DFT results

## RbNaTa2O6 (Fm-3m), on the lattice of KNaTa2O6
HSE results
⟨d_NN⟩: 2.147 Å
average of the 12 shortest interatomic distances from the Rb site: 2.804 Å

## YAg2KCl6 (#148), on the lattice of KAg2BiCl6
r²SCAN results
⟨d_NN⟩: 2.727 Å
average of the 6 shortest interatomic distances from the Y site: 2.661 Å